Calculated properties

At the PBEsol level, anatase-type SnO2 (001) (20.8 Å film) (remark: doubtful: the k-mesh, or the interpolation on it, may be too coarse) shows an E_vac − E_F of 6.1 eV. Measurements on SnO2 (P42/mnm) find a work function of 4.9 eV.
According to LDA, the (110) face of gold lead phosphide (Au2PbP2) (Cmcm) (9.5 Å film) has an E_vac − E_F of 4.7 eV.
According to PBE, the (100) surface of LaAu2Si2 (I4/mmm) (6.6 Å film) has an E_vac − E_F of 4.1 eV.
According to PBEsol, beta-SrSi2 (110) (I4_1/amd) (4.7 Å film) has an E_vac − E_F of 3.0 eV.
At the r2SCAN level, the (0001) face of indium copper oxide (InCu3O2) (R-3m) (16.2 Å film) shows an E_vac − E_F of 4.5 eV.
According to PBE, the (11-20) face of tungsten aluminum nitride (WAlN2) (P3m1) (9.0 Å film) has an E_vac − E_F of 3.6 eV.
According to RPBE, the (10-10) face of GaAl intermetallic (R-3m) (8.3 Å film) has an E_vac − E_F of 3.8 eV.
According to PBE, Th2S3-type Ti2O3 (001) (8.2 Å film) has an E_vac − E_F of 3.7 eV. In experiments on Ti2O3 (R-3c), the work function is 3.9 eV (single crystal, (10-12) face, UHV cleaved).
According to rev-vdW-DF2, a (001) slab of Ti3GaAl2 intermetallic (about 14 Å thick ({101} on the underlying tetragonal axes)) has an E_vac − E_F of 4.6 eV.
According to PBE, the (10-10) face of iron silicide (Fe2Si) (P-3m1) (13.6 Å film) has an E_vac − E_F of 4.6 eV.
According to PBEsol, the (001) face of cobalt nickel silicide (CoNiSi2) (P2_1) (8.8 Å film) has an E_vac − E_F of 4.8 eV.
According to PBE, AuCu3-type ScPd3 (111) (6.8 Å film) has an E_vac − E_F of 4.4 eV.
At the PBE level, the (0001) face of tantalum germanide (TaGe2) (P6_222) (13.5 Å film) shows an E_vac − E_F of 4.5 eV.
According to LDA, a sheet of BeSiCTe (R3m) (3 layers) (remark: doubtful) has an E_vac − E_F of 5.2 eV.
According to PBEsol, the (100) face of cobalt platinum silicide (CoPtSi2) (Pmn2_1) (10.3 Å film) has an E_vac − E_F of 4.8 eV.
At the PBEsol level, orthorhombic NiGe (100) (10.7 Å film) shows an E_vac − E_F of 4.7 eV.
At the rev-vdW-DF2 level, a two-dimensional structure of tantalum telluride (Ta2Te) (P4/nmm) (1 layer) shows an E_vac − E_F of 4.1 eV.
According to PBE, the (100) face of ruthenium gallium phosphide (Ru2GaP) (P2_1) (14.3 Å film) has an E_vac − E_F of 4.5 eV.
At the r2SCAN level, the (10-10) face of tantalum molybdenum nitride (TaMo3N4) (P-3m1) (7.4 Å film) shows an E_vac − E_F of 4.5 eV.
According to PBEsol+D3(BJ), a sheet of CuBr2 (C2/m) (2 layers) has an E_vac − E_F of 5.8 eV.
At the rev-vdW-DF2 level, the (110) surface of B11 ZrAg (P4/nmm) (4.9 Å film) shows an E_vac − E_F of 4.2 eV.
According to PBE, NaCl-type LuS (001) (13.3 Å film) has an E_vac − E_F of 2.3 eV.
According to r²SCAN+rVV10, a (010) film of FeTe2 (about 9 Å thick) (remark: doubtful) has an E_vac − E_F of 4.6 eV.
According to PBEsol+SOC, the (111) surface of fluorite-type PtAl2 (Fm-3m) (10.2 Å film) has an E_vac − E_F of 4.3 eV.